hafnium tin sulfide (HfSnS4) (P-4m2) | GGA-PBEsol | volume 20.8 Å³ per atom
BeCSnTe (I212121), under 4.5 GPa | r²SCAN (remark: doubtful) | density of states within about 0.2 eV of the Fermi level 0.102 states/eV per atom
sodium lithium selenide (NaLiSe) (F-43m), -2.25% biaxial (001) strain at constant perpendicular cell length | GGA-PBE | lowest optical phonon at the zone centre (negative if imaginary) 202.5 cm⁻¹ | mean electronic relative permittivity 4.072
barium zirconium titanium oxide (Ba2ZrTiO6) (I4/mmm), fixed Sr2ZrTiO6 cell | GGA-PBEsol (remark: without LO-TO splitting) | highest zone-center phonon 854 cm⁻¹
Co-Al compound CoAl (R-3m), -0.5% (0001) biaxial strain | GGA-PBE (remark: doubtful) | density of states within about 0.2 eV of the Fermi level 0.863 states/eV per atom
rhombohedral LaGaO3 (R-3c) | GGA-PBE | lowest optical phonon at the zone centre (negative if imaginary) 24.42 cm⁻¹
BrHfN (Pmmn), under 2 GPa | PBE+D3(BJ) | lowest optical phonon at the zone centre (negative if imaginary) 55.41 cm⁻¹ | mean electronic relative permittivity 5.720
titanium tantalum germanide (TiTaGe2) (Pmm2) | SCAN (remark: doubtful: it includes the strain energy of another functional's geometry) | formation energy -0.34 eV per atom
CuLi2NaSe4Ti (P-42m) | PET-MAD-S 1.6 (machine-learned potential) | volume 24.7 Å³ per atom
tin magnesium oxide (Sn3MgO4) (P4mm) | HSE | theoretical band gap 1.87 eV
Pb2S2SeZn (P3m1) | PBE+U | hole mass (harmonic mean over directions) 0.412 m_e
scandium tantalum chloride (ScTaCl8) (P2), +1% (001) biaxial strain | PBE+D3(BJ) (remark: without LO-TO splitting) | highest zone-center phonon 405 cm⁻¹
Ge2Si (C2/m) | B3PW91 | theoretical smallest direct gap 2.124 eV
tungsten molybdenum nitride (W3Mo5N8) (Cm) | r²SCAN | volume 10.2 Å³ per atom
PbSSi2 (Cm), under 3 GPa | r2SCAN+rVV10 | density of states within about 0.4 eV of the Fermi level 0.273 states/eV per atom
CdGa3InMgO8 (R3m) | SevenNet-l3i5 (machine-learned potential) (remark: without LO-TO splitting) | highest zone-center phonon 663 cm⁻¹